Calculated properties

| Formula | Space group | Method | Lowest zone-center optical phonon frequency (negative if imaginary) [cm^-1] | Average electronic part of the relative permittivity | n∞ (orientational average) |
|---|---|---|---|---|---|
| KTlInTaSe4 | No. 23 | r²SCAN | 24.66 | 6.364 | 2.523 |